First-principles data

DFT (r2SCAN) run on P segregant at the Σ11 (332)[1-10] STGB in fcc Cu, substituting for Cu 1.4 Å from the boundary plane, one solute atom per 1.20 nm² (remark: this method missed its lab check) finished: segregation energy from substitutional solution in bulk copper (negative when the solute is bound) = -0.14 eV